{"compound": "alpha-Si3N4", "space_group": "P31c", "system": "+2.4% biaxial strain in the (11-20) plane, other dimensions held", "method": "GGA-PBE", "hole mass (harmonic mean over directions) [m_e]": 1.516, "mean in-plane stress, positive in tension [GPa]": 11.87}
{"compound": "AsCdPRu", "space_group": "R3m, #160", "method": "r²SCAN", "remark": "doubtful: it includes the strain energy of another functional's geometry", "formation energy [eV per atom]": 0.01}
{"compound": "AgBGe", "space_group": "P63/mmc, #194", "method": "BLYP", "remark": "doubtful: it relaxed to a cell whose proportions differ from the given one's by over 8%", "volume [Å³ per atom]": 17.4}
{"compound": "Ge2Sc2Te5", "space_group": "Cm, #8", "method": "PET-OMat-S (machine-learned potential)", "remark": "without LO-TO splitting", "highest zone-center phonon frequency [cm⁻¹]": 209}